- perovskite DyGaO3: DD-RSH-CAM (remark: 4f levels left out) calculated band gap 6.99 eV